DFT results

non-crystalline SiO2 with 4.1 surface OH groups per square nanometer, reaction C2H5O* + H2O → EtOH + OH* at a full inhibitor layer of ethanol (bound by EtOH + OH* → C2H5O* + H2O; 3.4 per nm²), slab cell with a surface area of 1.45 nm² by ωB97M-V//r²SCAN+rVV10 (remark: r2SCAN+rVV10 missed its lab check on layers' densities and losses; a lower path may exist; one patch of a glass that a learned potential made; the slab has a lower form) -> activation barrier from the adsorbed state 1.61 eV, apparent activation energy relative to the separated reactants 1.06 eV
silicon (100)-(2×1) surface, dimer dangling bonds each saturated by one H, reaction Si-H* + MoOCl4 → Si-MoOCl3* + HCl (ligand exchange on a hydrogen-ended surface), lateral cell area of 1.18 nm² by rev-vdW-DF2//r²SCAN+rVV10 (remark: not checked against measurements; a higher saddle may lie on the way; a more strongly bound state lies off this path; the path was followed in a higher electronic state) -> activation energy from the adsorbed state 1.06 eV, energetic span δE, max(Ej − Ei) with state j after state i, desorption included 1.06 eV
β-Si3N4(0001) passivated by 6.0 NH2 and 6.0 NH per nm², etch step (*N)2(*NH)SiF + FNO(g) → (*N)2SiF2 + *NH(NO) (FNO breaking the Si-N back bond (to *NH)), A = 1.50 nm² per surface cell by r²SCAN+rVV10 (remark: this method missed its lab check on barriers; a lower path may exist) -> activation energy from the adsorbed state 1.41 eV, ETS relative to the separated reactants 1.04 eV, activation barrier in the reverse direction 0.36 eV, overall barrier (largest rise from any state to a later one) 1.41 eV